DFT results

Task: estimate the N12 result for Cr1 Ni5 (Cmmm, no. 65).
Answer: computed band gap 0.00 eV